Calculated properties

DFT (PBEsol) gives CoNi2Cu2 (R-3m) a formation energy of 0.01 eV per atom. r2SCAN meta-GGA gives VO (Pmmn) a formation energy of -2.23 eV per atom. Experiment gives VO (cubic, Fm-3m) a formation enthalpy of -432 kJ/mol. r2SCAN meta-GGA predicts that Fe2GeO5 (Cc) has a formation energy of -1.68 eV per atom. r2SCAN+rVV10 predicts that arsenopyrite-type CoSb2 has a formation energy of -0.11 eV per atom. When it is measured, the formation enthalpy is -13 kcal/mol (single crystal, 298 K).